r²SCAN predicts that K2SiB6As in R-3m, No. 166 has a B_0 of 57 GPa.
r²SCAN gives Mn3MoO6 in R-3, No. 148 a B_0 of 134 GPa.